Computed values

With PET-OMAD-S (machine-learned potential), we obtain for monoclinic Al2Se3S2 (space group No. 8) a shear modulus (Hill average) of 27.42 GPa, a Young's modulus (Hill average) of 63.06 GPa, a Poisson's ratio (Hill average) of 0.150, a longitudinal speed of sound in a polycrystal of 4.186 km/s, a transverse speed of sound in a polycrystal of 2.686 km/s and an elastic Debye temperature of 312.7 K.
Calculations on monoclinic Si3O4 (space group No. 14) with rVV10 yield a shear modulus (Hill average) of 77.22 GPa, a Young's modulus (Hill average) of 174.3 GPa and a Poisson's ratio (Hill average) of 0.128.
Calculations on tetragonal SnWS4 (space group No. 115) with PET-OMat-S (machine-learned potential) yield a shear modulus (Hill average) of 29.77 GPa, a Young's modulus (Hill average) of 75.67 GPa, an elastic constant C11 of 103.0 GPa, an elastic constant C12 of 26.25 GPa, an elastic constant C13 of 37.98 GPa and an elastic constant C33 of 84.70 GPa.
With DFT-r2SCAN, we obtain for monoclinic LuI3O9 (space group No. 14) (at the lattice parameters of EuI3O9) a shear modulus (Hill average) of 24.65 GPa, a Young's modulus (Hill average) of 55.32 GPa, a Poisson's ratio (Hill average) of 0.122, a longitudinal speed of sound in a polycrystal of 3.117 km/s and a transverse speed of sound in a polycrystal of 2.045 km/s.
With MACE-MPA-0 (machine-learned potential), we obtain for rhombohedral Ni2CuAl4 (space group No. 166) a shear modulus (Hill average) of 26.22 GPa, a Young's modulus (Hill average) of 71.65 GPa, an elastic constant C11 of 112.0 GPa, an elastic constant C12 of 76.04 GPa, an elastic constant C13 of 67.80 GPa and an elastic constant C33 of 164.0 GPa.
With DFT-PBEsol, we obtain for Ba2LaBiO6 (space group C2/m) a shear modulus (Hill average) of 43.48 GPa, a Young's modulus (Hill average) of 115.8 GPa, a Poisson's ratio (Hill average) of 0.331, a longitudinal speed of sound in a polycrystal of 4.916 km/s and a transverse speed of sound in a polycrystal of 2.471 km/s.
With PET-OMAD-S (machine-learned potential), we obtain for tetragonal CuGa2Te4 (space group No. 121) (starting space group Fmm2) a shear modulus (Hill average) of 15.19 GPa, a Young's modulus (Hill average) of 39.88 GPa, an elastic constant C11 of 52.60 GPa, an elastic constant C12 of 30.55 GPa, an elastic constant C13 of 28.16 GPa and an elastic constant C33 of 42.55 GPa.
With DFT-PBEsol, we obtain for CuGaClBr3 (space group P1) a shear modulus (Hill average) of 6.42 GPa, a Young's modulus (Hill average) of 15.37 GPa, a Poisson's ratio (Hill average) of 0.197, a longitudinal speed of sound in a polycrystal of 2.054 km/s and a transverse speed of sound in a polycrystal of 1.262 km/s.
Calculations on orthorhombic Ta2TiBi (space group No. 63) with PET-MAD-S 1.6 (machine-learned potential) yield a shear modulus (Hill average) of 32.44 GPa, a Young's modulus (Hill average) of 89.11 GPa, a Poisson's ratio (Hill average) of 0.374, a longitudinal speed of sound in a polycrystal of 3.515 km/s, a transverse speed of sound in a polycrystal of 1.579 km/s and an elastic Debye temperature of 196.2 K.
With SevenNet-0 (machine-learned potential), we obtain for tetragonal TiPtNiZn (space group No. 119) (remark: doubtful: it relaxed to a cell whose proportions differ from the given one's by over 8%) a shear modulus (Hill average) of 24.19 GPa, a Young's modulus (Hill average) of 69.11 GPa, an elastic constant C11 of 189.5 GPa, an elastic constant C12 of 141.3 GPa, an elastic constant C13 of 152.9 GPa and an elastic constant C33 of 174.7 GPa.
With DFT-r2SCAN, we obtain for orthorhombic CaLaAgSSe2 (space group No. 63) a shear modulus (Hill average) of 15.84 GPa, a Young's modulus (Hill average) of 42.96 GPa, a Poisson's ratio (Hill average) of 0.356, a longitudinal speed of sound in a polycrystal of 3.686 km/s and a transverse speed of sound in a polycrystal of 1.743 km/s.
Calculations on hexagonal Sc4C2SbAs (space group No. 187) with PET-MAD-S 1.6 (machine-learned potential) yield a shear modulus (Hill average) of 55.64 GPa, a Young's modulus (Hill average) of 139.5 GPa, an elastic constant C11 of 149.3 GPa, an elastic constant C12 of 71.35 GPa, an elastic constant C13 of 52.90 GPa and an elastic constant C33 of 198.9 GPa.
With revPBE0, we obtain for double perovskite LiLa2TaO6 a shear modulus (Hill average) of 53.21 GPa, a Young's modulus (Hill average) of 135.4 GPa, a Poisson's ratio (Hill average) of 0.272, a longitudinal speed of sound in a polycrystal of 4.902 km/s, a transverse speed of sound in a polycrystal of 2.744 km/s and an elastic Debye temperature of 384.8 K.
Measurements on GeO2 (amorphous) find a shear modulus of 18 GPa and a Young's modulus of 43.1 GPa. With vdW-DF3-opt1, we obtain for GeO2 (space group Pa-3) a shear modulus (Hill average) of 160.4 GPa, a Young's modulus (Hill average) of 398.9 GPa, an elastic constant C11 of 469.2 GPa, an elastic constant C12 of 154.7 GPa and an elastic constant C44 of 162.5 GPa.
With DFT-PBEsol, we obtain for CdAl2O4 (space group P-42m) a shear modulus (Hill average) of 37.53 GPa, a Young's modulus (Hill average) of 101.0 GPa, an elastic constant C11 of 135.5 GPa, an elastic constant C12 of 110.1 GPa and an elastic constant C13 of 79.76 GPa.
With PET-OMAD-S (machine-learned potential), we obtain for orthorhombic Cd3Hg2Se5 (space group No. 44) a shear modulus (Hill average) of 14.39 GPa, a Young's modulus (Hill average) of 39.45 GPa, a Poisson's ratio (Hill average) of 0.371, a longitudinal speed of sound in a polycrystal of 3.251 km/s, a transverse speed of sound in a polycrystal of 1.474 km/s and an elastic Debye temperature of 162.1 K.